DFT results

AgGa0.1In0.9O2 [R-3m], randomly mixed alloy
functional: HSE06
calculated band-gap energy: 1.63 eV

hexagonal lanthanum sesquioxide [P-3m1], interstitial chromium (Cr_i) diffusion, triply positive, unpaired electrons: 3
functional: HSE06
remark: The lowest form's or the saddle's largest moves, in the smaller cell and then in HSE06, add up to over 0.8 Å, so HSE06's value is less sure
(0 0 1) in-plane migration barrier: 1.32 eV

double perovskite Sr2NiTeO6 [C2/m], neutral O vacancy, site 4i at 0.26 0 0.2, O-rich
functional: r2SCAN+U
change in total magnetic moment: 0.0 Bohr magnetons

Rb4Th2(P2Se6)3 [P-1], Rb vacancy, site 2i at 0.3 0.83 0.65, in the growth that favours it most
functional: r2SCAN+rVV10 with HSE06 band edges
remark: further charges may be stable
defect formation energy with E_F halfway between the VBM and CBM: 0.02 eV

rhombohedral strontium titanium trioxide (SrTiO3) [R-3c], (11-20) surface, terminated by 2 O, with O beneath
functional: r2SCAN
out-of-plane displacement of outer oxygen atoms (positive away from the slab centre): -0.28 Å

CaAg2O4 [I41/a], interstitial O
functional: r2SCAN with HSE06 band edges
(+/0) charge transition level above the VBM: 0.87 eV
(+/0) charge transition level below the CBM: 1.61 eV

cubic As8Ga7In(100) surface [F-43m], terminated by half a layer of Ga, with 4 As beneath, from the bulk band edges
functional: HSE06
ionization potential: 4.95 eV

alpha-hafnium oxyphosphate(20-1) surface [C2/m], O-terminated, with O and P beneath, from the bulk band edges
functional: r2SCAN
E_vac − E_CBM: 2.74 eV

rhombohedral bismuth(III) iodide [R-3], substitutional tellurium on the iodine site
functional: r2SCAN+rVV10 with HSE06 band edges
(3+/+) charge transition level above the VBM: 0.61 eV
(3+/+) charge transition level below the CBM: 2.47 eV
(+/0) charge transition level above the VBM: 0.74 eV
(+/0) charge transition level below the CBM: 2.34 eV
(0/−) charge transition level above the VBM: 1.10 eV
(0/−) charge transition level below the CBM: 1.99 eV

orthorhombic C2TcU(100) surface [Pnma], UTc-terminated, with C beneath
functional: r2SCAN
local moment on the uranium atoms nearest the surface: 1.80 Bohr magnetons

double perovskite CrO6Sr2Ta(100) surface, CrTaO4-terminated, with Sr2O2 beneath, from the bulk band edges
functional: r2SCAN+U
ionization potential: 5.14 eV

orthorhombic CuRb2Se4Ta [Fddd], antisite copper on the tantalum sublattice
functional: DD-RSH-CAM
(+/0) charge transition level above the VBM: 1.13 eV
(+/0) charge transition level below the CBM: 2.70 eV
(0/2−) charge transition level above the VBM: 2.15 eV
(0/2−) charge transition level below the CBM: 1.69 eV
(2−/3−) charge transition level above the VBM: 3.05 eV
(2−/3−) charge transition level below the CBM: 0.78 eV